ordered AlP$_{0.5}$As$_{0.25}$Sb$_{0.25}$ [Cm, #8], (010)-oriented surface, 6.1 Å film
functional: DFT-PBE
average nearest-neighbor distance ⟨d$_{NN}$⟩: 2.412 angstrom
slab thickness d between the centres of the outermost atoms: 4.946 angstrom
separation of the closest pair of atoms: 2.332 angstrom

antifluorite diiridium phosphide, (111)-oriented surface, 9.7 Å film
functional: DFT-PBE
average nearest-neighbor distance ⟨d$_{NN}$⟩: 2.395 angstrom
slab thickness d between the centres of the outermost atoms: 7.862 angstrom
separation of the closest pair of atoms: 2.387 angstrom

petříčekite (copper diselenide), (100)-oriented surface, 12.4 Å film
functional: DFT-PBEsol
average nearest-neighbor distance ⟨d$_{NN}$⟩: 2.385 angstrom
slab thickness d between the centres of the outermost atoms: 11.81 angstrom
separation of the closest pair of atoms: 2.352 angstrom

RuIr [P$\bar{6}$m2, #187], (11$\bar{2}$0)-oriented surface, 6.8 Å film
functional: DFT-PBEsol
average nearest-neighbor distance ⟨d$_{NN}$⟩: 2.575 angstrom
slab thickness d between the centres of the outermost atoms: 5.151 angstrom
separation of the closest pair of atoms: 2.573 angstrom

TiAg3 [Pm-3m], (111) surface, 9.4 Å film
functional: DFT-PBEsol
average nearest-neighbor distance ⟨d$_{NN}$⟩: 2.801 angstrom
slab thickness d between the centres of the outermost atoms: 7.016 angstrom
separation of the closest pair of atoms: 2.771 angstrom

PtPdSe$_2$S$_2$ [P2$_1$/c, #14], (010)-oriented surface, 8.3 Å film
functional: DFT (LDA)
average nearest-neighbor distance ⟨d$_{NN}$⟩: 2.296 angstrom
slab thickness d between the centres of the outermost atoms: 6.778 angstrom
separation of the closest pair of atoms: 2.130 angstrom

1T-vanadium ditelluride, isolated sheet, 1 layer
functional: PBE+D3(BJ)
average nearest-neighbor distance ⟨d$_{NN}$⟩: 2.684 angstrom
separation of the outermost nuclei along the surface normal: 3.505 angstrom
cell length a: 3.522 angstrom

CuSi2P3 [P3m1], (11-20) surface, 3.8 Å film
functional: DFT-PBE
average nearest-neighbor distance ⟨d$_{NN}$⟩: 2.187 angstrom
slab thickness d between the centres of the outermost atoms: 3.018 angstrom
separation of the closest pair of atoms: 2.146 angstrom

ordered Ga$_{0.8}$Al$_{0.2}$P [R3m, #160], (11$\bar{2}$0)-oriented surface, 3.8 Å film
functional: DFT-PBEsol
average nearest-neighbor distance ⟨d$_{NN}$⟩: 2.285 angstrom
slab thickness d between the centres of the outermost atoms: 2.370 angstrom
separation of the closest pair of atoms: 2.280 angstrom

MgTe, (10-10) film, about 12 Å thick, with Se for the outermost Te
functional: DFT-PBE
average nearest-neighbor distance ⟨d$_{NN}$⟩: 2.662 angstrom
separation of the outermost nuclei along the surface normal: 8.947 angstrom
substituent–host NN distance in the slab: 2.478 angstrom

ordered ReSi$_{0.5}$Ge$_{0.5}$ [P2$_1$, #4], (100)-oriented surface, 9.6 Å film
functional: DFT-PBEsol
average nearest-neighbor distance ⟨d$_{NN}$⟩: 2.461 angstrom
slab thickness d between the centres of the outermost atoms: 8.582 angstrom
separation of the closest pair of atoms: 2.422 angstrom

ordered Ta$_{0.5}$Nb$_{0.5}$C [P4/mmm, #123], (110)-oriented surface, 4.4 Å film
functional: DFT-PBEsol
average nearest-neighbor distance ⟨d$_{NN}$⟩: 2.135 angstrom
slab thickness d between the centres of the outermost atoms: 2.285 angstrom
separation of the closest pair of atoms: 2.120 angstrom

Ti [Fm-3m], (110) surface, 18.6 Å film
functional: DFT-PBEsol
average nearest-neighbor distance ⟨d$_{NN}$⟩: 2.809 angstrom
slab thickness d between the centres of the outermost atoms: 16.96 angstrom
separation of the closest pair of atoms: 2.732 angstrom

CoPtSi$_4$ [R$\bar{3}$m, #166], (11$\bar{2}$0)-oriented surface, 7.8 Å film
functional: DFT-PBE
average nearest-neighbor distance ⟨d$_{NN}$⟩: 2.349 angstrom
slab thickness d between the centres of the outermost atoms: 6.097 angstrom
separation of the closest pair of atoms: 2.287 angstrom

molybdenum mononitride [P6$_3$/mmc, #194], (10$\bar{1}$0)-oriented surface, 7.4 Å film
functional: DFT-PBE
average nearest-neighbor distance ⟨d$_{NN}$⟩: 2.121 angstrom
slab thickness d between the centres of the outermost atoms: 6.323 angstrom
separation of the closest pair of atoms: 2.103 angstrom

α-TiNI [Pmmn], sheet, 1 layer
functional: PBE+D3(BJ)
average nearest-neighbor distance ⟨d$_{NN}$⟩: 2.273 angstrom
separation of the outermost nuclei along the surface normal: 5.776 angstrom
cell length a: 3.503 angstrom
unit-cell parameter b: 3.944 angstrom

ordered TiSi$_{1.5}$Ge$_{0.5}$ [C2, #5], (100)-oriented surface, 6.4 Å film
functional: DFT-PBE
average nearest-neighbor distance ⟨d$_{NN}$⟩: 2.556 angstrom
slab thickness d between the centres of the outermost atoms: 4.525 angstrom
separation of the closest pair of atoms: 2.520 angstrom

LiRuIn$_2$ [Fm$\bar{3}$m, #225], (110)-oriented surface, 11.4 Å film
functional: DFT-PBEsol
average nearest-neighbor distance ⟨d$_{NN}$⟩: 2.737 angstrom
slab thickness d between the centres of the outermost atoms: 9.353 angstrom
separation of the closest pair of atoms: 2.664 angstrom

NaCdSb [Pnma, #62], (010)-oriented surface, 7.1 Å film
functional: DFT (r2SCAN)
average nearest-neighbor distance ⟨d$_{NN}$⟩: 2.955 angstrom
slab thickness d between the centres of the outermost atoms: 5.229 angstrom
separation of the closest pair of atoms: 2.818 angstrom

TaWN$_2$ [P$\bar{6}$m2, #187], (11$\bar{2}$0)-oriented surface, 4.4 Å film
functional: DFT-PBE
average nearest-neighbor distance ⟨d$_{NN}$⟩: 2.108 angstrom
slab thickness d between the centres of the outermost atoms: 2.767 angstrom
separation of the closest pair of atoms: 2.070 angstrom

PtPdTe$_4$ [P2$_1$/c, #14], (001)-oriented surface, 13.3 Å film
functional: DFT-PBEsol
average nearest-neighbor distance ⟨d$_{NN}$⟩: 2.687 angstrom
slab thickness d between the centres of the outermost atoms: 11.68 angstrom
separation of the closest pair of atoms: 2.649 angstrom

B4 magnesium oxide, (10$\bar{1}$0)-oriented surface, 5.7 Å film
functional: DFT-PBE
average nearest-neighbor distance ⟨d$_{NN}$⟩: 1.904 angstrom
slab thickness d between the centres of the outermost atoms: 3.671 angstrom
separation of the closest pair of atoms: 1.889 angstrom

TiSnS$_4$ [P2/m, #10], isolated sheet, 2 layers
functional: PBE+D3(BJ)
average nearest-neighbor distance ⟨d$_{NN}$⟩: 2.465 angstrom
separation of the outermost nuclei along the surface normal: 8.598 angstrom
average layer-to-layer distance: 5.670 angstrom

ordered Sc$_{0.6}$Al$_{0.4}$N [C2/m, #12], (100)-oriented surface, 8.8 Å film
functional: DFT (r2SCAN)
average nearest-neighbor distance ⟨d$_{NN}$⟩: 2.001 angstrom
slab thickness d between the centres of the outermost atoms: 7.613 angstrom
separation of the closest pair of atoms: 1.856 angstrom